Formula & Space group & Case & Theory & 1D u_rms (Te, 298 K, PBEsol) [Å] \\
\hline
Zn3BeTe4 & P-43m & element: Te & PBEsol, harmonic & 0.1019 \\